* pristine β-Si3N4(0001), surface Si atom (bonded to 3 N and H; 0.4 Å below the adsorbate-free surface's top heavy atom) beside intact adsorbed B2H6, surface concentration Γ = 0.67 nm⁻²: r²SCAN on r²SCAN+rVV10 geometries (remark: the surface is metastable, as it has a lower form; at best metastable, as a reacted form is lower) ground-state q_Bader(Si) 2.97 e, QTAIM charge of Si in the presence of the core hole, including the hole's charge 2.74 e
* bare θ-TaN(0001), ending in Ta, Si atom (in C2H6Si; bonded to 2 C, and to 3 Ta of the surface) of reacted SiMe3Cl (split into C2H6Si (on Ta), CH3 (on Ta) and Cl (on Ta)), surface concentration Γ = 1.12 nm⁻²: r²SCAN on r²SCAN+rVV10 geometries (remark: the surface is metastable, as it has a lower form; other products may be lower) ground-state q_Bader(Si) 0.97 e, QTAIM charge of Si in the presence of the core hole, including the hole's charge 0.21 e, change in adsorbate Bader electron population from the ground state to the core-hole state (overestimates electron transfer) 1.11
* Si(100)-(2×1), with one H on each dimer atom, surface Si atom (bonded to 3 Si, and to Co of the adsorbate; level with the adsorbate-free surface's top heavy atom) beside the adsorbed product of the step Si-H* + CoCp(CO)2 → Si-Co(CO)2* + CpH, coverage 0.85 per nm²: r²SCAN on r²SCAN+rVV10 geometries (remark: the product may have lower forms) ground-state q_Bader(Si) 0.21 e, QTAIM charge of Si in the presence of the core hole, including the hole's charge -1.02 e
* (2×1)-reconstructed Si0.5Ge0.5(100) with each dimer atom capped by a single H, surface Si atom (bonded to Si and 2 Ge, and to Si of the adsorbate; level with the adsorbate-free surface's top heavy atom) beside the adsorbed product of the step Si-H* + SiH3(NiPr2) → Si-SiH3* + HNiPr2, surface concentration Γ = 0.82 nm⁻²: r²SCAN on r²SCAN+rVV10 geometries (remark: one random arrangement of the alloy; the product may have lower forms) ground-state q_Bader(Si) 0.15 e, QTAIM charge of Si in the presence of the core hole, including the hole's charge -1.09 e
* 4H-SiC (11-20), clean, surface Si atom (bonded to 3 C, and to O of the adsorbate; 0.1 Å above the adsorbate-free surface's top heavy atom) beside reacted H2O (split into OH (on Si) and H (on C)), surface concentration Γ = 0.93 nm⁻²: r²SCAN on r²SCAN+rVV10 geometries (remark: other products may be lower) ground-state q_Bader(Si) 2.91 e, QTAIM charge of Si in the presence of the core hole, including the hole's charge 2.26 e
* SiO2 (amorphous, dried, strained and exposed Si, free OH: 1.4/nm²), surface Si atom (bonded to 4 O, and to 2 N of the adsorbate; 1.2 Å below the adsorbate-free surface's top heavy atom) beside intact adsorbed Ta(NMe2)5, surface concentration Γ = 0.69 nm⁻²: r²SCAN on r²SCAN+rVV10 geometries (remark: one small patch, and a learned potential made the glass; the surface is metastable, as it has a lower form; at best metastable, as a reacted form is lower) ground-state q_Bader(Si) 3.18 e, QTAIM charge of Si in the presence of the core hole, including the hole's charge 3.06 e
* hydroxylated (0001) slab of hexagonal La2O3 (OH coverage: 10.0 nm⁻²), Si atom (in SiH2; bonded to 2 H, and to 2 O of the surface) of reacted SiH2Cl2 (split into SiH2 (on O) and 2 × Cl (on La)), surface concentration Γ = 0.83 nm⁻²: r²SCAN on r²SCAN+rVV10 geometries (remark: one of several forms of this termination; the surface is metastable, as it has a lower form; other products may be lower) ground-state q_Bader(Si) 2.91 e
* amorphous HfO2 with 6.7 OH per nm², Si atom (bonded to 2 Cl, and to O of the surface) of intact adsorbed SiCl2, coverage 0.84 per nm²: r²SCAN on r²SCAN+rVV10 geometries (remark: one small patch, and a learned potential made the glass; a bond of the surface opens) ground-state q_Bader(Si) 1.67 e, QTAIM charge of Si in the presence of the core hole, including the hole's charge 1.60 e, change in adsorbate Bader electron population from the ground state to the core-hole state (overestimates electron transfer) 0.40